Simulation summary

According to LDA, Ag4CuS2(0001) surface (space group R-3m, no. 166) (14.2 Å film) (remark: doubtful: it includes the strain energy of another functional's geometry) has a γ_surf of 0.28 J m⁻². At the r2SCAN+rVV10 level, MoNi5 (space group Cmmm, no. 65) shows an average DOS within approximately ±0.4 eV of the Fermi level of 1.029 states/eV per atom. At the r2SCAN level, Co2Cu5(001) surface (space group C2/m, no. 12) (7.6 Å film) shows an average distance from each atom to its closest neighbor of 2.451 Å, a height difference between the highest and lowest nuclei in the film of 6.377 Å and a min. internuclear distance of 2.432 Å. According to HSE12, the (10-10) surface of RhPt2Ga2 (space group P-3m1) (10.7 Å film) has a calculated energy gap of 0.00 eV. At the HSE06 level, Nb2Sb12Te21 (space group R-3) (far pair) (remark: doubtful: it includes the strain energy of another functional's geometry) shows a pair association energy (negative favors association) of -0.214 eV. According to r2SCAN, neutral H_{i} in CdZnIn4O8 (space group R3m, no. 160) (28-atom cell) has a maximum host-atom displacement Δr_max of 0.411 Å. At the PET-OMAD-S (machine-learned potential) level, Ta2NbWC4(110) surface (space group P4mm, no. 99) (6.6 Å film) shows a γ_surf of 1.46 J m⁻². At the BEEF-vdW level, Nb2CrFe3 (space group P6_3/mmc, no. 194) shows a net magnetization of 0.32 μB/atom. At the SevenNet-0 (machine-learned potential) level, InAu3Sn3(10-11) surface (space group R-3, no. 148) (13.1 Å film) shows a γ_surf of 0.21 J m⁻². At the HSE06 level, a (100) film of Mn2Hg5 (about 10 Å thick, with Cd for the outermost Hg) shows an average DOS within approximately ±0.2 eV of the Fermi level of 0.304 states/eV per atom, a spin polarization near the Fermi level of 1.97 % and a largest atomic spin magnetic moment of 4.412 μ_B. At the PBEsol level, wurtzite-stannite Ag2HgGeS4 shows a cell volume per atom of 22.5 Å³/atom. According to r2SCAN+D3(BJ), NbSe2IBr (space group P-1, no. 2) has a me* of 1.12 mₑ. According to HISS, the (100) surface of Y2Co2Zn (space group Immm) (8.1 Å film) has a work function Φ of 3.25 eV. According to PET-OMAD-S (machine-learned potential), HfZr2CN2 (space group I4/mmm, no. 139) (remark: without LO-TO splitting) has a maximum zone-center phonon frequency (no LO-TO splitting) of 584 cm^-1. According to r2SCAN, a (110) film of Hf2Pt3Pd (about 7 Å thick, with Au for the outermost Pd) has a calculated energy gap of 0.00 eV. According to rVV10, a neutral Al vacancy (12-fold site) in NiCuAl4 (space group P-3m1) (24-atom cell, from the pure elements) (remark: doubtful: it includes the strain energy of another functional's geometry) has a defect formation enthalpy ΔHf of 0.96 eV. At the r2SCAN+D3(BJ)-ATM level, neutral V_{Te} in Hf4S2Se5Te (space group Pm, no. 6) (48-atom cell, from the pure elements) (remark: doubtful: it includes the strain energy of another functional's geometry) shows a defect formation enthalpy ΔHf of 2.74 eV. At the HSE06 level, P_{O} in fluorite AmO2 (1 in 16) (remark: doubtful: it includes the strain energy of another functional's geometry) shows a substitution energy E_sub of 6.57 eV. At the PBEsol level, Y3IrO7 (space group C2221) (remark: not the ground state) shows a net magnetization of 0.17 μB/atom. According to r2SCAN, Sr_{La} in La2YLuO6 (space group P2_1/c, no. 14) (1 in 8) has a substitution energy E_sub of 3.84 eV. According to r2SCAN+D3(BJ)-ATM, Ir2PdSn4(10-11) surface (space group R-3m, no. 166) (3.6 Å film) has an average DOS within approximately ±0.2 eV of the Fermi level of 0.760 states/eV per atom. According to MEAM (force field), the (311) surface of Pt (space group Fm-3m) (3.5 Å film) has a γ_surf of 1.87 J m⁻². Measurements on Pt (Fm-3m) find a mean surface energy of 2.28 J/m² (polycrystal). At the PBEsol level, the (100) surface of UFe2CSi (space group Cmcm) (7.3 Å film) shows a work function Φ of 4.40 eV. According to HSE06, CoNi4Si10 (space group I4/m, no. 87) (remark: doubtful: it includes the strain energy of another functional's geometry) has an E_f of -0.39 eV per atom.